Calculated properties

compound & symmetry & system & functional & remark & substitution energy [eV] \\
\hline
PtPd$_{2}$Ni$_{5}$Ge$_{8}$ & Pm & Ru substituting for Pd (next to 6 Ge, 2 Ni and 2 Pt), 1/4 substitution & HSE06 hybrid DFT & - & 0.25 \\
Ba2ZnNAs & P21/m & Al substituting for Zn, 1 in 8 & SevenNet-0 (machine-learned potential) & - & -0.80 \\
W13Cr3 & Amm2 & Ti substituting for W (site 2 of 7), 1 in 26 & r2SCAN meta-GGA & - & -0.66 \\
Sr$_{2}$GeS$_{4}$ & P2$_{1}$/m & Lu substituting for Sr (site 2 of 2), 1/8 substitution & PET-OMat-S+D3(BJ) (machine-learned potential) & - & 1.11 \\
WAl$_{5}$ & P6$_{3}$22 & Hg substituting for Al (site 1 of 3), 1/30 substitution & MS2 & doubtful: it includes the strain energy of another functional's geometry & 1.55 \\
wattersite (CrHg$_{5}$O$_{6}$) & - & Ag substituting for Hg (site 1 of 3), 1/10 substitution & r2SCAN meta-GGA & - & 0.55 \\
full-Heusler VRu$_{2}$Ga & - & Fe substituting for Ru, 1/16 substitution & TM & doubtful: it includes the strain energy of another functional's geometry & 0.57 \\
In$_{2}$AlAs$_{2}$Sb & I$\bar{4}$m2 & Se substituting for As, 1/10 substitution & HSE06 hybrid DFT & doubtful: it includes the strain energy of another functional's geometry & 0.49 \\
AgCuCdGeSe4 & I-4 & Au substituting for Cd, 1 in 4 & DFT (PBEsol) & - & 1.39 \\
ScBiS$_{3}$ & P2$_{1}$/m & P substituting for S (next to 3 Bi), 1/24 substitution & HSE06 hybrid DFT & - & 2.09 \\
Ga3Al5As7Sb & Cm & Si substituting for Ga (site 2 of 3), 1 in 6 & DFT (PBEsol) & doubtful & 1.26 \\
V$_{7}$Rh & Im$\bar{3}$m & Au substituting for Rh, 1/4 substitution & r2SCAN meta-GGA & - & 1.24 \\
Pb$_{3}$HfZr$_{2}$O$_{9}$ & P3m1 & Sn substituting for Pb (site 3 of 3), 1/9 substitution & optB88-vdW & doubtful: it includes the strain energy of another functional's geometry & 0.17 \\
M'-type yttrium orthotantalate & - & Sc substituting for Y, 1/4 substitution & r2SCAN+D3(BJ)-ATM & - & 0.95 \\
Ti$_{2}$Cu$_{3}$Al$_{3}$ & Pmmm & Sn substituting for Al (site 2 of 3), 1/12 substitution & PET-OMat-S (machine-learned potential) & - & 0.08 \\
LiIrSn$_{4}$ & Fmmm & Ag substituting for Li, 1/4 substitution & PET-OMAD-S (machine-learned potential) & - & 1.17 \\
Cd$_{4}$ZnSe$_{2}$Te$_{3}$ & C2 & I substituting for Te (site 3 of 3), 1/9 substitution & DFT-LDA & doubtful: it includes the strain energy of another functional's geometry & 0.52 \\
Zn2BiVO6 & P-1 & Ti substituting for Bi, 1 in 4 & DFT (PBEsol) & - & -2.94 \\
Cu$_{3}$AsS$_{4}$ & P$\bar{4}$3m & Ag substituting for Cu, 1/12 substitution & PET-OMat-S (machine-learned potential) & - & 0.55 \\
wurtz-stannite MgCu$_{2}$SiSe$_{4}$ & - & Sb substituting for Se (site 1 of 3), 1/16 substitution & MACE-MPA-0 (machine-learned potential) & - & 1.59 \\
Pb$_{2}$Sn$_{4}$S$_{3}$Se$_{3}$ & P2/m & Sb substituting for Sn (site 1 of 2), 1/8 substitution & BEEF-vdW & doubtful: it includes the strain energy of another functional's geometry & 1.07 \\
LiZrPdAl & F$\bar{4}$3m & Be substituting for Li, 1/8 substitution & HSE06 hybrid DFT & doubtful: it includes the strain energy of another functional's geometry & 0.86 \\
ZnSn$_{2}$ & Fm$\bar{3}$m & Hg substituting for Zn, 1/8 substitution & r2SCAN meta-GGA & - & 0.29 \\
hexagonal digallium trisulfide & - & I substituting for S (site 3 of 3), 1/18 substitution & HSE06 hybrid DFT & doubtful: it includes the strain energy of another functional's geometry & 1.97 \\